Calculated properties

Within DD-PBE0 on HSE06 geometries, a vacancy of Ga in beta-Ga2O3 [C2/m] (charge +1, spin 1, on the Ga site with 4 O at a mean 1.84 Å, about C1 symmetry, nucleus: Ga with 6 O at 1.91 to 2.08 Å, 1.99 Å from the atom with the most spin) (remark: a lower, rearranged state exists; the state is in doubt) is found to have a ⁶⁹Ga quadrupole coupling constant of 11.9 MHz and a Voronoi spin population of the atom of -0.006 electrons.

Within GGA-PBEsol, the band of the in-plane vibration of H bonded to three Ru (the lower in wavenumber of 2 such; one mode per cell) at the reacting site after the step H2O → OH* + H* (H2O dissociates at a bond to H) on bare Ru(0001) surface (1.0 nm² cell) (remark: such values missed their lab check in r2SCAN+rVV10; the product may have lower forms) is found to have a vibrational frequency in the harmonic approximation of 799 1/cm.

Within rev-vdW-DF2, C2H5 on the mixed nitrogen/titanium-terminated TiN (100) surface is found to have a shortest adsorbate-to-substrate C–Ti bond distance of 2.19 Å, a largest C-H bond length inside the adsorbate of 1.11 Å and a d_C–C of the adsorbed species of 1.53 Å.

An arsenic substitutional on zinc in MgZnO2 [Pmc21, no. 26] (an ordered alloy, in the growth that favours it most, with chemical potentials relative to the elements of 0 eV for As and -0.97 eV for Zn) was studied in r2SCAN with HSE06 band edges (remark: the host itself is unstable; the chemical potentials are unsure; an unsure finite-size correction; not checked against measurements), where its E_form at the VBM (q = +3) equals -4.26 eV and its E_form at the VBM (q = +2) equals -2.34 eV.

An arsenic substitutional on oxygen in wurtzite beryllium monoxide (charge -1, no free-carrier scattering, averaged over directions) was studied in PBEsol (partly with r2SCAN force constants) + T-matrix and Boltzmann transport (remark: the same calculation in r2SCAN missed its lab check on dopants that give free carriers; the defect's scattering is probably a little low; the change in the bonds probably reaches beyond the atoms calculated), where its lattice thermal conductivity at 300 K for a defect concentration of 1 × 10¹⁷ cm⁻³ equals 370 W/(m·K), its phonon thermal conductivity at 300 K and a defect density of 1 × 10¹⁸ cm⁻³ equals 361 W/(m·K), its kL (300 K, defect conc. 1e19 cm⁻³) equals 301 W/(m·K), its κ_latt(300 K) at a defect concentration of 1×10²⁰ cm⁻³ equals 140 W/(m·K) and its lattice part of the thermal conductivity at 300 K with 1 × 10²¹ defects per cm³ equals 39.1 W/(m·K).

An O atom (bonded to 4 In; 3.44 Å from the defect) at an O vacancy holding two H (charge 0; as two H on metals; the missing O was bonded to 3 In and 1 Ga; nearest metals In at 2.2 Å, In at 2.2 Å, In at 2.2 Å, Ga at 2.3 Å and In at 3.1 Å) in amorphous multicomponent oxide with In, Ga and Zn cations in a mole ratio of 4:1:1 was studied in LAK on r2SCAN geometries (remark: such values missed their lab check; a learned potential made the glass), where its ¹⁷O NMR quadrupolar coupling parameter C_Q equals 2.48 MHz.

Within r2SCAN+rVV10//rev-vdW-DF2, the elementary step Al(N(CH3)2)2I* → Al(N(CH3)2)I* + N(CH3)2* on the Al termination of γ-TiAl(110) (remark: the same calculation in rev-vdW-DF2 missed its lab check; the slab's lower magnetic state isn't used) is found to have an activation energy from the adsorbed reactant of 0.85 eV and an apparent activation energy relative to the gas-phase reactant of -2.25 eV.

A Zn atom (bonded to 4 O; 3.57 Å from the defect) at interstitial H (charge -1; as H on metal; nearest metals In at 1.8 Å, In at 2.0 Å, Ga at 3.0 Å, Ga at 3.0 Å and In at 3.1 Å) in non-crystalline InGaZnO4 was studied in LAK on r2SCAN geometries (remark: such values missed their lab check; a learned potential made the glass; usually not the lowest form at this charge; includes a lasting rearrangement of the glass), where its ⁶⁷Zn NQCC (C_Q) equals 16.2 MHz.

Within HSE06 on r2SCAN+rVV10 geometries, paired Gd_Hf and V_O at the 180° DW on (010) in o-Hf0.5Zr0.5O2 (Pca2_1) (with the tetragonal pattern reversed and the polar layers in register, which is locally Pbca, cations ordered in planes that alternate along c, charge +1, defect at (0, 0, 0) and (0.25, -0.25, -0.25) of the non-polar parent's cell, 3-fold O site, one defect per 53 Å² of wall, wall moving with oxygen crossing the cation plane) (remark: not checked against measurements) is found to have an intrinsic domain-wall motion barrier (no defect) for the same wall area of 0.849 eV.

Within r2SCAN-D4//ωB97X-D3(BJ), gaseous Mg(OH)(OiPr) (name: hydroxo(isopropoxo)magnesium) (remark: not checked against measurements) is found to have a vertical IE of 8.82 eV, an adiabatic ionization energy of 8.59 eV, an adiabatic electron affinity (EA_a) of 0.52 eV and a vertical detachment energy of the anion of 1.27 eV.

The reaction SiH2Cl2(g) → SiH2Cl* + Cl* (dissociative adsorption) at the two atoms of one dimer (bare Ge and bare Ge) on otherwise Cl-covered Ge(001)-2×1 (2.56 nm² cell) was studied in HSE06-D3(BJ)//r2SCAN+rVV10 with a ωB97M-V cluster correction (remark: r2SCAN+rVV10 missed its lab check on barriers), where its energy barrier measured from the adsorbed state equals 0.81 eV, its energy of the transition state above the separated reactants equals -0.04 eV, its energy barrier of the reverse step equals 1.44 eV and its energetic span δE, max(Ej − Ei) with state j after state i equals 0.81 eV.

Within RPBE//r2SCAN+rVV10, the reaction ZnH2* → Zn vacancy + ZnH2(g) at a top Zn atom (originally bonded to 5 F) on (110) facet of ZnF2 (1.65 nm² cell) (remark: not checked against measurements; a state may be metastable) is found to have an energy cost of releasing the etch product from the surface into the gas phase of 0.81 eV.

Within PBEsol on HSE06 geometries, interstitial H (charge +1; 4.9 Å into the Al0.25Ga0.75N from the interface at the N face (000-1) of GaN; nearest its centre are H at 0.0 Å, N at 1.0 Å and Ga at 1.9 Å) in a stack of pseudomorphic Al0.25Ga0.75N on GaN(0001) (remark: atoms' shifts narrowly missed their lab check; one small model of the interface; the alloy is an ordered stand-in) is found to have a defect-induced N 1s core-level binding-energy shift without final-state effects, for an individual atom 1.0 Å from the defect centre of 0.73 eV, a defect-induced Ga 2p core-level binding-energy shift without final-state effects, for an individual atom 1.9 Å from the defect centre of 1.16 eV, a defect-induced Al 2p core-level binding-energy shift without final-state effects, for an individual atom 2.4 Å from the defect centre of 0.32 eV, an initial-state ΔBE(Ga 2p) due to the defect (avg. of 2 atoms, 2.4 Å from defect center) of 0.37 eV, an initial-state ΔBE(N 1s) due to the defect (avg. of 3 atoms, 2.7 Å from defect center) of 0.59 eV and an initial-state ΔBE(N 1s) due to the defect (avg. of 3 atoms, 3.2 Å from defect center) of 0.30 eV.

Within PBEsol + Landauer transport, B on the Si site at the (110) twin boundary in MnP-type NiSi (2.94 solute atoms per nm²) (remark: the same calculation in r2SCAN missed its lab check on pure metals' clean boundaries; may not be converged) is found to have a change in specific resistance relative to the clean grain boundary of 0.090 fΩ m², an area-normalized resistance of 1.24 fΩ m², a mean electron reflection probability of 43.4 % and a ballistic Landauer conductance per unit area of 0.3493 ×10¹⁵ S/m².

Within RPBE + defect scattering theory, interstitial C in RuSi [Pm-3m] (remark: not checked against measurements; may not be converged with the cell's size) is found to have a specific residual resistivity (dilute limit) of 15.1 μΩ cm per at.%.

Within HSE06 on r2SCAN+rVV10 geometries, antipolar Pbca-Hf0.5Zr0.5O2 with 6.25% of the host cations replaced by titanium (clamped to the polar phase's (111) plane at +3% biaxial strain, in its own lowest orientation, one quasi-random Hf15Zr15Ti2O64 cell) (remark: not checked against measurements) is found to have a HOMO energy relative to the polar Pca2_1 film, anion-aligned of 0.03 eV and an E_CBM − E_CBM(polar Pca21 film), aligned at the anions of -0.22 eV.